DFT results

## Gd3Cu3Sb4 [I-43d], at a temperature of 300 K
DFT (r2SCAN) results
median mean free path of heat carriers: 40 nm
median vg of heat-carrying phonons: 2.2 km s⁻¹
median lifetime of heat-carrying phonons: 13 ps

## SrWN3 [P1], at a temperature of 300 K
DFT (r2SCAN) results
median mean free path of heat carriers: 33 nm
median vg of heat-carrying phonons: 2.6 km s⁻¹
median lifetime of heat-carrying phonons: 12 ps

## Mn2Si(P2O7)2 [C2/c], at a temperature of 600 K
r2SCAN+U results
median mean free path of heat carriers: 2.5 nm
median vg of heat-carrying phonons: 2.5 km s⁻¹
median lifetime of heat-carrying phonons: 1.1 ps

## ordered W0.5Mo0.5SeS [P3m1], at a temperature of 600 K
r2SCAN+rVV10 results
median mean free path of heat carriers: 88 nm
median vg of heat-carrying phonons: 2.9 km s⁻¹
median lifetime of heat-carrying phonons: 22 ps

## Ga2AlN3 [Imm2], at a temperature of 600 K
DFT (r2SCAN) results
median mean free path of heat carriers: 130 nm
median vg of heat-carrying phonons: 4.6 km s⁻¹
median lifetime of heat-carrying phonons: 28 ps

## Cs2NaFeF6 [Fm-3m], at a temperature of 300 K
r2SCAN+U results
median mean free path of heat carriers: 23 nm
median vg of heat-carrying phonons: 2.1 km s⁻¹
median lifetime of heat-carrying phonons: 8.0 ps

## Nd2Ta2O7Cl2 [C2/m], at a temperature of 600 K
DFT (r2SCAN) results
median mean free path of heat carriers: 11 nm
median vg of heat-carrying phonons: 2.7 km s⁻¹
median lifetime of heat-carrying phonons: 4.0 ps

## CaGa2S4 [Cccm], at a temperature of 300 K
DFT (r2SCAN) results
median mean free path of heat carriers: 20 nm
median vg of heat-carrying phonons: 2.7 km s⁻¹
median lifetime of heat-carrying phonons: 6.5 ps

## Sm3NiAlS7 [P63], at 600 K
DFT (r2SCAN) results
median mean free path of heat carriers: 18 nm
median vg of heat-carrying phonons: 2.3 km s⁻¹
median lifetime of heat-carrying phonons: 6.5 ps

## ordered Cd0.8Zn0.2Se [R3m], at a temperature of 300 K
r2SCAN+rVV10 results
median mean free path of heat carriers: 79 nm
median vg of heat-carrying phonons: 1.7 km s⁻¹
median lifetime of heat-carrying phonons: 32 ps

## La2Ti2O7 [C2/m], at a temperature of 600 K
DFT (r2SCAN) results
median mean free path of heat carriers: 4.5 nm
median vg of heat-carrying phonons: 2.8 km s⁻¹
median lifetime of heat-carrying phonons: 1.8 ps

## AgInSbSe4 [Imma], at a temperature of 300 K
r2SCAN+rVV10 results
median mean free path of heat carriers: 23 nm
median vg of heat-carrying phonons: 1.6 km s⁻¹
median lifetime of heat-carrying phonons: 12 ps